Simulation summary

amorphous InGaZnO4 cooled from the melt at 270 K/ps, In atom (bonded to 6 O; 2.52 Å from the defect) at interstitial H (charge -1; as a hydroxyl; nearest metals Zn at 2.2 Å, Zn at 2.3 Å, In at 2.5 Å, In at 2.6 Å and In at 2.7 Å) by r2SCAN (remark: not checked against measurements; a learned potential made the glass; metals trap two of the electrons, and in HSE06 such forms are almost never as stable as charge +1; includes a lasting rearrangement of the glass; without the cell's charged background, about 0.2 eV higher per unit of positive charge; with the core hole its sign may differ) → initial-state In 1s binding energy relative to the average for indium in the defect-free film 0.34 eV, In 1s BE shift (initial state only, same atom, defective minus pristine) 0.42 eV
amorphous In2O3, In atom (bonded to 5 O; 3.93 Å from the defect) at an O vacancy (charge 0; the missing O was bonded to 4 In; nearest metals In at 1.8 Å, In at 2.0 Å, In at 2.6 Å, In at 3.0 Å and In at 3.7 Å) by r2SCAN (remark: not checked against measurements; a learned potential made the glass; it may ionize in a larger cell; with the core hole its sign may differ) → initial-state In 1s binding energy relative to the average for indium in the defect-free film 0.06 eV, In 1s BE shift (initial state only, same atom, defective minus pristine) 0.05 eV